At the rev-vdW-DF2 level, MoTaS4 (Pmma) shows a density of 6.01 g/cm³, an energy above competing phases of 11 meV/atom and a states at Fermi level of 0.46 per eV per atom.
Experiment gives TiTeSe (CdI2 type, P-3m1) a density of 5.79 g/cm³ (X-ray diffraction). According to r2SCAN meta-GGA, TiTeSe (F-43m) has a density of 5.44 g/cm³, a cohesive energy of 4.19 eV/atom and a states at Fermi level of 0.142 per eV per atom.
According to HSE06 hybrid DFT, Sr4Bi2O (I4mm) has a computed least direct gap of 1.60 eV.
According to r2SCAN meta-GGA, ThGeTe4 (Cmc21) has a mean electron effective mass of 0.36 m_e.
According to r2SCAN meta-GGA, Hg9O (R-3m) has a net magnetic moment of 0.00 μB/atom.
According to HSE06 hybrid DFT, Tb4N2Se3 (C2/m) (remark: 4f levels left out) has a computed least direct gap of 2.18 eV.
At the r²SCAN+rVV10 level, Be2BO5Cl (C2) shows a static dielectric constant of 4.2.
At the r²SCAN+rVV10 level, EuTe2 (europium ditelluride) (I4/mmm) (remark: the magnetic order is undecided) shows a largest atomic moment of 6.67 μB, a magnetisation of 0.81 T, a size of the spin polarisation at Fermi level of 76 % and a lead of parallel spins over the best other order of 1 meV per magnetic atom.
According to r2SCAN meta-GGA, PtPaP (P-6m2) has a net magnetic moment of 0.00 μB/atom.
In the lab, CoTe2 (Pnnm) shows a formation enthalpy of -19.5 kcal/mol (measured at 603-723 K, corrected to 298 K with estimated heat capacity change, emf cell). At the DFT (PBEsol) level, CdI2-type cobalt ditelluride shows a formation energy of -0.24 eV/atom.
At the HSE06 hybrid DFT level, BaPb2Cl3F3 (P-62m) shows a formation energy of -2.31 eV/atom.
At the HSE06 hybrid DFT level, Hg2Li2GePo5 (C2) shows a net magnetic moment of 0.00 μB/atom.